First-principles data

LAK on r²SCAN geometries run on amorphous InGaO_x (In/Ga = 1/2), O atom (bonded to 3 Ga at 1.86 to 1.92 Å), melt-quench model no. 1, without defects (remark: such values missed their lab check; a learned potential made the glass) finished: quadrupole coupling C_Q of ¹⁷O = 4.58 MHz
LAK on r²SCAN geometries run on amorphous InGaZnO4 with a low mass density of 5.24 g cm⁻³, O atom (bonded to 1 In, 1 Ga and 1 Zn at 1.82 to 2.17 Å), melt-quench model no. 1, without defects (remark: such values missed their lab check; a learned potential made the glass) finished: quadrupole coupling C_Q of ¹⁷O = 4.50 MHz